{"compound": "tetragonal germanium dioxide", "system": "carriers: electrons", "method": "PBEsol, with the gap widened to HSE06's", "electronic part of the relative permittivity after widening the bandgap to that of HSE06": 3.9, "static permittivity ε_s (HSE06-corrected band gap)": 14.0}